First-principles data

DFT (PBEsol) gives a neutral Bi_Pd center (site 4 of 4) in V₂Pd₉Bi (P4/mmm) (24-atom supercell, elemental reference states) an E_f of 1.3 eV. PBEsol+DMFT predicts that Hf₂CoNi₆(001) surface (C2/m) (film thickness 5.9 Å) has a long-time d-shell moment in the paramagnet (maximum over sites) of 0.506 Bohr magnetons, a largest equal-time local magnetic moment of any d shell of 1.484 Bohr magnetons and a quasiparticle mass enhancement of 1.677. r²SCAN+rVV10 gives the (101) surface of Zr4CoAg (P4/mcc) (6.2 Å film) a work function of 3.5 eV. mBEEF gives a neutral V_Bi center in a sheet of BiSeBr (36-atom supercell) (remark: doubtful) an electron affinity (EA) of 6.6 eV.